Calculated properties

With r²SCAN, we obtain for an extra S atom in amorphous TaN (in one cell, at the highest saddle of the easiest endless path, with nearby atoms N 1.65, Ta 2.42, Ta 2.59, Ta 2.60, Ta 2.67, Ta 2.86, Ta 3.05, Ta 3.07 Å away) (remark: a learned potential made the glass) a Bader charge on S of -0.30 e, an est. partial vol. of S of 11.6 Å3 and a displacement of the most displaced host atom (N) of 2.15 Å. With r²SCAN, we obtain for the titanium-sulfur pair (Ti_{Hf}–S_{O}) in baddeleyite-type HfO2 (charge 0, on the O site with 4 Hf at 2.14 to 2.25 Å, atom: S with 1 Ti at 2.29 Å, 3 Hf at 2.48 to 2.49 Å and 6 O at 2.72 to 2.93 Å, part of the defect) a ground-state partial charge on sulfur from Bader analysis of -1.06 e. With r2SCAN on r2SCAN+rVV10 geometries, we obtain for a surface S atom (bonded to H and Zn, and to Zn of the adsorbate; 0.1 Å below the adsorbate-free surface's top heavy atom; one of 2 alike) beside the adsorbed product of the step S-H* + ZnEt2 → S-ZnEt* + C2H6 on sphalerite-type ZnS(110) with one H2S for each top-layer Zn, one third of them dissociated into SH and H (surface coverage 0.82 nm⁻²) (remark: the surface is metastable, as it has a lower form; the product may have lower forms) an initial-state Bader charge of S (no core hole) of -0.38 e, an atoms-in-molecules (AIM) charge on S with the core vacancy present and its charge counted of -0.27 e and a difference between the highest and lowest initial-state S 2p3/2 shifts of like atoms of 0.24 eV. With rev-vdW-DF2, we obtain for the transition state for S penetration into the Rh(110) surface (between the most stable absorbed states of S at depths ≤ 2.15 Å and 2.15–4.3 Å, at 1.6 atoms/nm²) (remark: the saddle leads to a state with a displaced host atom) a Bader charge on S of -0.15 e. With r²SCAN, we obtain for Ti on W's site in 2H-WS2 (space group P63/mmc) (2H polytype, at the measured lattice, charge 0) a S Bader charge averaged over 6 atoms located 2.4 Å from the center of the defect of -0.75 e, a W Bader charge averaged over 6 atoms located 3.2 Å from the center of the defect of 1.36 e, an atoms-in-molecules (AIM) charge of one sulfur atom 3.9 Å from the defect's center of -0.69 e and a S Bader charge averaged over 2 atoms located 4.0 Å from the center of the defect of -0.69 e. With r²SCAN, we obtain for the sulfur-beryllium pair (S_{O}–Be_{Ga}) in β-Ga2O3 (charge -1, on the Ga site with 4 O at 1.84 to 1.87 Å and the O site with 3 Ga at 1.84 to 1.94 Å, atom: S with 1 Be at 2.13 Å and 2 Ga at 2.25 to 2.26 Å, part of the defect) a ground-state partial charge on sulfur from Bader analysis of -1.11 e. Calculations on a single S atom inserted into amorphous TiN (one periodic cell, energetically preferred site, d(Ti) = 2.43, 2.46, 2.47, 2.48, 2.52, 2.59 Å) with r²SCAN (remark: a most stable site has a host atom moved to another place, and a lower one may have been missed; a learned potential made the glass) yield a Bader charge on S of -1.39 e, an est. partial vol. of S of 13.5 Å3 and a displacement of the most displaced host atom (N) of 1.60 Å.